InMgF3 in Pm-3m | DD-r2SCANH | calculated band gap 4.81 eV
Na2HfTeO6 in R-3 | HSE06 | calculated band gap 4.96 eV